[r²SCAN+U] Gd0.875Ca0.125TiO3 [Pnma], random alloy: mean magnitude of ms(Gd) inside atomic spheres = 6.83 μB, mean magnitude of ms(Ti) inside atomic spheres = 0.58 μB
[r²SCAN+U] Ni0.667Zn2.333V2O8 [No. 64], randomly mixed alloy: mean magnitude of ms(Ni) inside atomic spheres = 1.68 μB
[r²SCAN+U] Gd0.25Ca0.75TiO3 [No. 62], randomly mixed alloy: mean magnitude of ms(Gd) inside atomic spheres = 6.85 μB, mean magnitude of ms(Ti) inside atomic spheres = 0.19 μB
[r²SCAN+U] LaV0.5Cr0.5O3 [P21/c], random alloy: mean magnitude of ms(Cr) inside atomic spheres = 2.36 μB, mean magnitude of ms(V) inside atomic spheres = 1.45 μB
[r²SCAN+U] GdTi0.125Sc0.875O3 [No. 62], randomly mixed alloy: mean magnitude of ms(Gd) inside atomic spheres = 6.85 μB, mean magnitude of ms(Ti) inside atomic spheres = 0.67 μB